According to one-shot HSE06 on r2SCAN+rVV10 orbitals and geometries, a T-phase (P42/nmc) ZrO₂ (101) film with 6 layers of metal ions and vacuum on both sides (indexed with a = 3.6 Å, b = 3.6 Å, c = 5.2 Å, no adsorbates, Ca-doped in the first cation layer, 1 Ca on Zr sites and 1 O vacancy per 45 Å² cell) (remark: the same calculation in r2SCAN+rVV10 missed its lab check; the doped film is only metastable with the dopants in the middle; includes a rearrangement of a face with the dopants in the middle) has an E_seg of Ca from mid-film, negative = favorable of -1.481 eV per Ca.
At the r2SCAN on r2SCAN+rVV10 geometries level, a free-standing (001) film of 6 cation layers cut from monoclinic (P21/c) Hf0.5Zr0.5O2 (Hf and Zr in alternate planes, 2×1 cell, bare, doped with 1 Ca for Hf and 1 O vacancy per 53 Å² cell, dopants in the outermost cation layer at the face with the lower vacuum level before doping) (remark: the same calculation in r2SCAN+rVV10 missed its lab check) shows an E_seg of Ca from mid-film, negative = favorable of -1.940 eV per Ca.